Calculated properties

| compound | symmetry | case | functional | remark | result |
|---|---|---|---|---|---|
| Li3SbNi2O6 | C2/m | (010) surface, 8.9 Å slab | HISS | - | E_vac − E_VBM 6.82 eV |
| PtBi2Se | R-3m | neutral bismuth vacancy, 28 atoms per supercell, pure elements as reference | HSE06 | doubtful: it includes the strain energy of another functional's geometry | formation energy 1.69 eV |